DFT results

compound & space group & system & theory & energy relative to the R32 order with 67% unlike pairs [meV/atom] \\
\hline
Ba₂SrCu₃As₃ & R32, no. 155 & ordered R32 structure with 42% unlike-atom pairs & PET-OMat-S (machine-learned potential) & -3.578 \\